According to PET-OMat-S (machine-learned potential), CoCuAl2 in P4/mmm, no. 123 has a GH of 66.29 GPa, a Young's modulus (Voigt–Reuss–Hill average) of 171.8 GPa, an elastic tensor component C11 of 192.7 GPa, an elastic tensor component C12 of 115.9 GPa, an elastic tensor component C13 of 120.9 GPa and an elastic tensor component C33 of 164.0 GPa.
According to PBE+D3(BJ), In2NP in P-4m2, no. 115 has a GH of 34.35 GPa, a Young's modulus (Voigt–Reuss–Hill average) of 91.09 GPa, an elastic tensor component C11 of 148.1 GPa, an elastic tensor component C12 of 44.47 GPa, an elastic tensor component C13 of 71.44 GPa and an elastic tensor component C33 of 114.7 GPa.